Calculated properties

β-Si3N4(10-10) with surface densities of 4.5 nm⁻² for NH2 and 4.5 nm⁻² for NH, band of the bend of NH bonded to Hf and Si (one mode per cell) at the reacting site after the step N-H* + HfCl4 → N-HfCl3* + HCl, 1.3 nm² supercell by rev-vdW-DF2 (remark: not checked against measurements; the product may have lower forms) → IR intensity per cell with the field normal to the surface 69 km/mol